Simulation summary

Crystal; Space group; System; Method; Remark; Highest-frequency Γ mode without LO–TO splitting [1/cm]
hcp Ru; P63/mmc; +0.75% biaxial strain in the (0001) plane; GFN1-xTB (tight binding); without LO-TO splitting; 198
BiSbSeTe2; R3m; -; optB88-vdW; without LO-TO splitting; 162